compound  case  theory  remark  binding energy (positive if bound) relative to 2 separate atoms of interstitial H 6.9 Å into the amorphous HfO2 (Fermi level at mid-gap of Si) [eV]  binding energy (positive if bound) relative to 2 separate atoms of interstitial H 6.9 Å into the amorphous HfO2 (Fermi level at the CBM of Si) [eV]
an O vacancy with added 2 H near the interface of HfO2 on Si(001)  2.7 Å into the amorphous HfO2 from interface 1, the upper (001) face of Si against HfO2  hybrid DFT (HSE06)  one site in one model; a nearby site is lower; a lower state of another sort isn't counted; a lower structure may be missing; not checked against measurements  0.05  1.53